{"compound": "H4Mn2P2SO9", "space_group": "P1", "system": "long dopant–dopant distance", "method": "vdW-DF-cx", "remark": "not the ground state", "total spin magnetic moment of the cell [μ_B]": 16, "largest single-site spin moment (m_max) [μ_B]": 3.623}
{"compound": "CsGaSe2", "space_group": "C2", "system": "neutral Cs vacancy, 32-atom cell", "method": "r2SCAN meta-GGA", "total spin magnetic moment of the cell [μ_B]": 1, "largest single-site spin moment (m_max) [μ_B]": 0.093}
{"compound": "ordered MoS1.5Se0.5", "space_group": "P-6m2", "system": "neutral Mo_i, supercell size: 36 atoms", "method": "HSE06 hybrid DFT", "remark": "doubtful", "total spin magnetic moment of the cell [μ_B]": 0.500, "largest single-site spin moment (m_max) [μ_B]": 1.799}
{"compound": "ScYO3", "space_group": "R3", "system": "Ti_Sc (site 2 of 2), substitution level 1/8", "method": "DFT (PBEsol)", "total spin magnetic moment of the cell [μ_B]": 1, "largest single-site spin moment (m_max) [μ_B]": 0.576}
{"compound": "cubic double perovskite NbAlSr2O6", "system": "Ni_Nb, substitution level 1/4", "method": "DFT (PBEsol)", "remark": "doubtful", "total spin magnetic moment of the cell [μ_B]": 0.285, "largest single-site spin moment (m_max) [μ_B]": 0.024}
{"compound": "ordered Ba0.5Ca0.5RuO4", "space_group": "P-1", "system": "Cl_O (4-fold site), substitution level 1/24", "method": "DFT (PBEsol)", "total spin magnetic moment of the cell [μ_B]": 11, "largest single-site spin moment (m_max) [μ_B]": 0.856}
{"compound": "Na3TeF", "space_group": "R-3m", "system": "Sb_Te, substitution level 1/7", "method": "vdW-DF", "total spin magnetic moment of the cell [μ_B]": 1, "largest single-site spin moment (m_max) [μ_B]": 0.551}
{"compound": "Mg2SiO4", "space_group": "Cmc21", "system": "Mn_Mg (6-fold site), substitution level 1/12", "method": "r2SCAN meta-GGA", "total spin magnetic moment of the cell [μ_B]": 5, "largest single-site spin moment (m_max) [μ_B]": 4.208}
{"compound": "tetragonal zircon VBiO4", "system": "Ru_Bi, substitution level 1/6", "method": "TASK", "total spin magnetic moment of the cell [μ_B]": 5, "largest single-site spin moment (m_max) [μ_B]": 3.979}
{"compound": "Mn2InBiO6", "space_group": "R3", "system": "Mg_Mn (site 1 of 2), substitution level 1/8", "method": "r²SCAN+rVV10", "total spin magnetic moment of the cell [μ_B]": 27, "largest single-site spin moment (m_max) [μ_B]": 3.956}
{"compound": "15R-ZnS", "space_group": "R3m", "system": "Sb substituting for Zn (site 2 of 5), 5% Sb", "method": "HSE06 hybrid DFT", "total spin magnetic moment of the cell [μ_B]": 1, "largest single-site spin moment (m_max) [μ_B]": 0.314}
{"compound": "t-ZrO2", "system": "Ir_Zr, substitution level 1/16", "method": "r²SCAN+rVV10", "total spin magnetic moment of the cell [μ_B]": 1, "largest single-site spin moment (m_max) [μ_B]": 0.569}
{"compound": "TiMgF6", "space_group": "R-3", "system": "Sb_Ti, substitution level 1/4", "method": "r²SCAN+D3(BJ)-ATM", "total spin magnetic moment of the cell [μ_B]": 1, "largest single-site spin moment (m_max) [μ_B]": 0.244}
{"compound": "thortveitite-type In2Si2O7", "system": "Rh_Si, substitution level 1/6", "method": "mTASK", "total spin magnetic moment of the cell [μ_B]": 1, "largest single-site spin moment (m_max) [μ_B]": 0.601}
{"compound": "ReAcMgO6", "space_group": "P312", "system": "neutral Re_i, supercell size: 27 atoms", "method": "TM", "total spin magnetic moment of the cell [μ_B]": 1, "largest single-site spin moment (m_max) [μ_B]": 0.823}
{"compound": "Ag2CdSnS4", "space_group": "I-42m", "system": "Bi substituting for S, 1 in 16", "method": "r²SCAN+D3(BJ)", "remark": "doubtful", "total spin magnetic moment of the cell [μ_B]": 0.333, "largest single-site spin moment (m_max) [μ_B]": 0.100}
{"compound": "V2Cu3O8", "space_group": "P21/c", "system": "Ru_V, substitution level 1/4", "method": "r2SCAN meta-GGA", "remark": "not the ground state; doubtful", "total spin magnetic moment of the cell [μ_B]": 3, "largest single-site spin moment (m_max) [μ_B]": 0.791}
{"compound": "ordered Mg0.5Zn1.5SiO4", "space_group": "Imm2", "system": "Li_Mg, substitution level 1/4", "method": "GAM", "total spin magnetic moment of the cell [μ_B]": 0.985, "largest single-site spin moment (m_max) [μ_B]": 0.078}
{"compound": "ScYNa2Se4", "space_group": "P2/m", "system": "neutral V_Y, supercell size: 32 atoms", "method": "AM05", "remark": "doubtful: the moment doesn't fit the electron count, so bands are partly filled on this k-mesh", "total spin magnetic moment of the cell [μ_B]": 1.997, "largest single-site spin moment (m_max) [μ_B]": 0.203}
{"compound": "ordered In0.75Ga0.25P0.75As0.25", "space_group": "Amm2", "system": "neutral V_P (next to 1 Ga and 3 In), supercell size: 32 atoms", "method": "DFT (PBEsol)", "remark": "doubtful", "total spin magnetic moment of the cell [μ_B]": 0.317, "largest single-site spin moment (m_max) [μ_B]": 0.031}
{"compound": "SrI2", "space_group": "Pbca", "system": "Te substituting for I (3-fold site), 1 in 16", "method": "AM05", "total spin magnetic moment of the cell [μ_B]": 1}
{"compound": "delafossite AlCuO2", "space_group": "R-3m", "system": "Se_Al, substitution level 1/7", "method": "DFT (PBEsol)", "total spin magnetic moment of the cell [μ_B]": 1, "largest single-site spin moment (m_max) [μ_B]": 0.348}
{"compound": "UCdO4", "space_group": "Cmmm", "system": "neutral O vacancy (3-fold site), 24-atom cell", "method": "DFT (PBEsol)", "total spin magnetic moment of the cell [μ_B]": 2}
{"compound": "TaRbSBr4", "space_group": "C2", "system": "neutral V_Br (2-fold site), supercell size: 28 atoms", "method": "TM", "total spin magnetic moment of the cell [μ_B]": 0.973, "largest single-site spin moment (m_max) [μ_B]": 0.457}